crystal & system & theory & remark & result \\
\hline
amorphous SiO2 surface carrying 4.1 × 10¹⁴ OH/cm² & band of the symmetric Si-O stretch of O bonded to two Si (mixed with the Si-C stretch of CH2 bonded to C and Si; the lower in wavenumber of 2 such; one mode per cell) at the reacting site after the step O-H* + O-Si(nPr)Cl2* → (O)2Si(nPr)Cl* + HCl (earlier: Si(nPr)Cl3 binds at O-H and loses Cl as HCl), in-plane cell area of 1.5 nm² & DFT (PBEsol) & one small patch, and a learned potential made the glass; the product may have lower forms & mean internuclear distance r of the bonds taking part in the stretch 1.658 Å \\
hydroxyl-covered α-Al2O3(1-102) with terminal OH at 4.1/nm² and bridge-bonded OH at 4.1/nm² & band of the symmetric Si-C stretch of CH3 bonded to Si (one mode per cell) at the reacting site after the step O-H* + SiMe3(NMe2) → O-SiMe3* + HNMe2, in-plane cell area of 1.2 nm² & r2SCAN+rVV10 & the product may have lower forms & mean internuclear distance r of the bonds taking part in the stretch 1.867 Å; Cartesian force constant of the bonded pair projected onto the bond axis 14.8 eV/Å²; assigned motion's contribution to the vibrational band 70 % \\